Calculated properties

## stannite-type CZTS, aluminum-on-tin substitution (AlSn), 1 in every 4 substituted
DFT (r2SCAN) results
substitution energy: -1.89 eV

## TaNbC2 (P3m1, trigonal), molybdenum-on-tantalum substitution (MoTa), 1 in every 9 substituted
DFT (r2SCAN) results
remark: doubtful: it includes the strain energy of another functional's geometry
substitution energy: 0.15 eV